Simulation summary

A surface Ti atom (bonded to 6 Si, and to N of the adsorbate; 0.1 Å below the adsorbate-free surface's top heavy atom) beside adsorbed atomic N on TiSi2(001) (Strukturbericht C54, clean surface) (areal coverage of 0.64 per square nanometer) was studied in r2SCAN on r2SCAN+rVV10 geometries (remark: the thin slab distorts; the surface is metastable, as it has a lower form), where its net Bader charge of the titanium atom in the ground state equals 1.28 e and its QTAIM charge of Ti in the presence of the core hole, including the hole's charge equals 0.88 e.

Within r2SCAN on r2SCAN+rVV10 geometries, a surface Ti atom (bonded to 5 N, and to N of the adsorbate; 0.2 Å above the adsorbate-free surface's top heavy atom) beside intact adsorbed NO on clean TiN(100) (areal coverage of 0.86 per square nanometer) is found to have a net Bader charge of the titanium atom in the ground state of 1.84 e and a QTAIM charge of Ti in the presence of the core hole, including the hole's charge of 1.52 e.

Within r2SCAN meta-GGA, a magnesium substitutional on titanium (Mg_Ti) in anatase titanium(IV) oxide (charge 0, atom: Ti with 6 O at 1.78 to 2.03 Å, 3.2 Å from the defect) (remark: metastable, as the same atoms form a lower defect) is found to have a net Bader charge on Ti in the ground state of 2.28 e and a shift in the QTAIM atomic charge of Ti from its value in the defect-free crystal of -0.05 e.

Within r2SCAN meta-GGA, a Ti atom (bonded to 5 N at 1.96 to 2.13 Å and 1 O at 2.24 Å; bonded to the added O; 2.0 Å into the electrode from the electrode's outer plane) at O on N's site (4.3 Å into the electrode from the electrode's outer plane) in a stack of a-HfO2 between two TiN(001) contacts (5.2 extra O/nm²) (remark: one small model of the interface; the stack has a lower, rebuilt form) is found to have a ground-state net Bader charge on the titanium atom of 1.94 e.